DFT results

With RPBE ΔSCF on r²SCAN+rVV10 geometries, we obtain for a surface Ru atom (bonded to 6 Al and 4 Ru, and to C of the adsorbate; 0.1 Å above the adsorbate-free surface's top heavy atom; one of 2 alike) beside reacted Cr(CO)6 (split into C5CrO5 (on Al and Ru) and CO (on Al and Ru)) on bare RuAl(110) (coverage 1.00 per nm²) (remark: its lab check passed, but had no case like this; other products may be lower) a core-level Ru 3d5/2 binding-energy shift (relative to the substrate's own line) of 0.03 eV.